First-principles data

hexagonal La2O3 (space group P-3m1), Zr on La's site next to interstitial H, charge +1, spin 1/2, about C1 symmetry, nucleus: La with 7 O at 2.33 to 2.87 Å and 1 H at 2.69 Å, 2.69 Å from the atom with the most spin by DD-PBE0 on HSE06 geometries (remark: hardly checked against measurements for such a metal; this charge is never the stable one; the isotropic part lacks core polarization) => isotropic ¹³⁹La hyperfine coupling a 32.2 MHz, axial ¹³⁹La hyperfine coupling b (A∥ = a + 2b) 7.13 MHz